Task: estimate the DFT (r2SCAN) result for InMo$_{6}$Se$_{8}$ Chevrel phase.
Answer: electrons per atom (filled shells, In 5s) 1.7, band centre from the Fermi level (filled shells, In 5s) -3.40 eV, electrons per atom (filled shells, In 5p) 1.1, electrons per atom (filled shells, Mo 4d) 5.2, band centre from the Fermi level (filled shells, Mo 4d) -2.41 eV and electrons per atom (filled shells, Se 4p) 4.4

Task: estimate the DFT (r2SCAN) result for Pd$_{3}$Se [Cmcm, #63].
Answer: electrons per atom (filled shells, Pd 4d) 9.3, band centre from the Fermi level (filled shells, Pd 4d) -2.65 eV, electrons per atom (filled shells, Se 4p) 4.2 and band centre from the Fermi level (filled shells, Se 4p) -5.67 eV